Calculations on Zn and Hf co-doped wurtzite AlN (16.7% and 16.7% of cation sites, respectively) ((0001) film, equibiaxial strain 0%, one SQS realization (Al32Zn8Hf8N48), single polarization domain) with PBEsol (remark: the same calculation in r2SCAN+rVV10 missed its lab check) yield a piezoelectric charge constant d33,f of a clamped film, perpendicular to the film plane of 9.12 pm/V.